r2SCAN on HSE06 geometries run on rutile SnO2 (space group P42/mnm), Zn on Sn's site next to a vacancy of O, charge +1, spin 1/2, about Cs symmetry, nucleus: Sn with 6 O at 1.99 to 2.17 Å, 2.17 Å from the atom with the most spin (remark: the isotropic part lacks core polarization) finished: Fermi contact term of the ¹¹⁹Sn hyperfine interaction = 135 MHz, anisotropic part (A∥ − a)/2 of the ¹¹⁹Sn hyperfine interaction = 6.29 MHz